sulfur at a Σ = 17 (410)[001] symmetrical tilt boundary in an fcc copper bicrystal, ground-state solute position, one solute per 0.79 nm² of boundary / DFT-r2SCAN / nearest Cu neighbour distance from the S solute: 2.27 angstrom / Bader charge of the S solute: -0.78 e / Voronoi cell volume of the S solute: 12.4 Å3